{"formula": "PdNiSi2", "sg": "P2_1/m", "case": "(0 1 0) facet, 5.1 Å thick layer", "xc": "GGA-PBE", "mean distance to the nearest neighbour [Å]": 2.293, "distance between the film's outermost nuclei [Å]": 3.359, "shortest distance between two atoms [Å]": 2.231}